Calculated properties

Within r2SCAN+SOC, the (010) face of Ag5SnSe6 (space group No. 12) (17.3 Å film) is found to have a workfunction of 5.09 eV. The (001) face of Hf5NbRu6 (space group No. 71) (13.6 Å film) was studied in HSE06, where its workfunction equals 4.35 eV. The (110) face of Hf3TaMn4 (space group No. 123) (6.6 Å film) was studied in r2SCAN (remark: doubtful), where its workfunction equals 4.43 eV. Within r2SCAN, a Mg-on-Zr substitution (MgZr) in reidite (zirconium(IV) silicate) (space group No. 88) (1 in 8) is found to have a lattice constant a of 4.733 angstrom, a cell parameter along the c axis of 10.58 angstrom, a mean dopant–neighbour distance over the 8 closest atoms of 2.245 angstrom and a volumetric strain based on volume per atom of 0.146 %. Within AM05, a neutral vacant Hf site (VHf) in Hf2NbPd9 (space group No. 123) (24-atom cell, from the pure elements) (remark: doubtful: it includes the strain energy of another functional's geometry) is found to have a formation energy E_f of 3.07 eV. A neutral N interstitial defect (N_i) in Mg2Ir3Zn3 (space group No. 38) (24-atom cell) was studied in HISS, where its DOS within ~0.4 eV of EF equals 0.296 states/eV per atom. Within r2SCAN, the (110) face of Co4Pt3Pd2Ni (space group No. 123) (5.6 Å film) is found to have a surface energy σ of 2.02 J m-2. The (100) face of Y2Cr2CSi2 (space group No. 12) (4.3 Å film) was studied in PBEsol, where its net magnetization equals 0.84 μ_B/atom. A neutral Ta-on-Fe antisite in HfTaFe4 (space group F-43m) (24-atom cell) was studied in r2SCAN, where its mean outward relaxation of the nearest neighbours around the defect equals 0.059 angstrom and its maximum host-atom displacement Δr_max equals 0.062 angstrom. Sn substituting for Al (next to 2 Co and 6 Fe) in FeCoAl2 (space group Pmma) (1 in 16) was studied in r2SCAN (remark: doubtful: the cells may be in different spin or electronic states, so their differences needn't come from the stated change), where its substitutional energy equals 1.01 eV. Within r2SCAN, a two-dimensional structure of Pt3TeS4Se (remark: doubtful) is found to have a CBM depth below vacuum of 3.98 eV. Within r2SCAN, Y2Pd3PtGe4 (space group C222) is found to have a lattice constant a of 5.936 angstrom, a lattice parameter b of 5.948 angstrom and a cell parameter along the c axis of 10.37 angstrom. Within BEEF-vdW, Ta2Nb2V3C7 (space group No. 166) (remark: doubtful: it includes the strain energy of another functional's geometry) is found to have a formation energy of -0.51 eV per atom. Within r2SCAN+rVV10+SOC, a Cu-on-Mg substitution (CuMg) (next to 8 Mg and 6 Zn) in Mg4Zn3 (space group No. 148) (1 in 16) is found to have a substitutional energy of -0.26 eV. Within vdW-DF2, Sc5Ag4Cd (space group P4/mmm) is found to have a DOS within ~0.4 eV of EF of 1.205 states/eV per atom. Within BEEF-vdW, Zr2IrP (space group No. 11) (remark: doubtful: it includes the strain energy of another functional's geometry) is found to have a formation energy of -1.05 eV per atom.